Simulation summary

crystal & symmetry & case & functional & maximum long-time d-shell magnetic moment in the paramagnetic phase [Bohr magnetons] & max. d-shell μ_inst [Bohr magnetons] \\
\hline
hcp Fe & P63/mmc & Zn substituting for Fe, 1 in 36 & PBEsol+DMFT & 0.461 & 1.885 \\